HSE06 hybrid DFT predicts that Al3 Bi3 Ga1 P1 in Cm has an enthalpy of formation of -0.12 eV per atom.
HSE06 hybrid DFT gives aluminum indium gallium nitride (Al$_2$In$_3$Ga$_3$N$_8$) in P3m1 an enthalpy of formation of -0.46 eV per atom.